Computed values

LAK on r²SCAN geometries gives an O atom (bonded to 1 In and 2 Ga; 2.86 Å from the defect) at an O vacancy (charge +2; the missing O was bonded to 2 In, 1 Ga and 1 Zn; nearest metals Zn at 2.3 Å, In at 2.5 Å, In at 2.7 Å, Ga at 2.9 Å and In at 3.1 Å) in amorphous multicomponent oxide with In, Ga and Zn cations in a mole ratio of 3:1:1 (remark: such values missed their lab check; a learned potential made the glass) a C_Q(¹⁷O) of 4.81 MHz. HSE06 on r²SCAN geometries gives an O atom (bonded to 1 In and 3 Zn; 3.24 Å from the defect) at an O vacancy with one H 3.0 Å away (charge -1; as H on metal; the missing O was bonded to 1 In and 3 Zn; the metals nearest to the vacant site are Zn at 1.4 Å, Zn at 1.5 Å, In at 2.1 Å, Zn at 2.5 Å and Zn at 3.2 Å) in indium zinc oxide (amorphous, 1 In per 3 Zn) (remark: such values missed their lab check; a learned potential made the glass; it may ionize in a larger cell; metals trap two of the electrons, and in HSE06 such forms are almost never as stable as charge +1) a C_Q(¹⁷O) of 3.72 MHz. HSE06 on r²SCAN geometries gives an O atom (neighbours Ga at 1.86 Å (which has 5 O), Zn at 1.96 Å (4 O), Zn at 2.00 Å (3 O); 3.05 Å from the defect) at interstitial H (charge -1; as H on metal; nearest metals Zn at 1.7 Å, Zn at 1.8 Å, Zn at 2.7 Å, Zn at 3.0 Å and Zn at 3.3 Å) in gallium zinc oxide (amorphous, 1 Ga per 2 Zn) (remark: such values missed their lab check; a learned potential made the glass; usually not the lowest form at this charge; includes a lasting rearrangement of the glass) a C_Q(¹⁷O) of -4.34 MHz and a η (EFG) of 0.86. LAK on r²SCAN geometries gives an O atom (bonded to 1 In and 3 Ga; to 1 In and 2 Ga without the defect; 3.67 Å from the defect) at interstitial H (charge -1; as a hydroxyl; nearest metals Ga at 2.6 Å, In at 2.7 Å, Ga at 2.8 Å, Ga at 3.1 Å and Ga at 3.2 Å) in amorphous In-Ga oxide (In:Ga = 1:5) (remark: such values missed their lab check; a learned potential made the glass; metals trap two of the electrons, and in HSE06 such forms are almost never as stable as charge +1; includes a lasting rearrangement of the glass) a C_Q(¹⁷O) of -1.98 MHz. r²SCAN with semicore states gives an O atom (bonded to 2 In and 1 Zn at 1.96 to 2.15 Å) in amorphous multicomponent oxide with In, Ga and Zn cations in a mole ratio of 2:1:3 (non-defective cell, melt-quench realization 7) (remark: such values missed their lab check; a learned potential made the glass) a C_Q(¹⁷O) of 3.60 MHz. LAK on r²SCAN geometries predicts that an O atom (bonded to 3 In; 3.70 Å from the defect) at an O vacancy (charge +2; the missing O was bonded to 2 In and 2 Zn; nearest metals Zn at 2.1 Å, Zn at 2.3 Å, In at 2.4 Å, In at 2.4 Å and Zn at 2.8 Å) in indium zinc oxide (amorphous, 1 In per 2 Zn) (remark: such values missed their lab check; a learned potential made the glass; includes a lasting rearrangement of the glass) has a C_Q(¹⁷O) of 4.16 MHz. r2SCAN predicts that an O atom (bonded to 3 Ga; 2.58 Å from the defect) at an O vacancy (charge +2; the missing O was bonded to 1 In and 2 Ga; nearest metals Ga at 2.0 Å, Ga at 2.3 Å, In at 2.5 Å, Ga at 2.9 Å and Ga at 3.1 Å) in indium gallium oxide (amorphous, 1 In per 2 Ga) (remark: such values missed their lab check; a learned potential made the glass) has a C_Q(¹⁷O) of 5.84 MHz and a η (EFG) of 0.25. LAK on r²SCAN geometries predicts that an O atom (bonded to 4 In; 3.55 Å from the defect) (the higher in coupling of 2 such) at interstitial H (charge -1; as H on metal; nearest metals In at 1.8 Å, Zn at 1.9 Å, In at 2.8 Å, Zn at 2.9 Å and In at 2.9 Å) in indium zinc oxide (amorphous, 5 In per 1 Zn) (remark: such values missed their lab check; a learned potential made the glass; usually not the lowest form at this charge) has a C_Q(¹⁷O) of 2.94 MHz.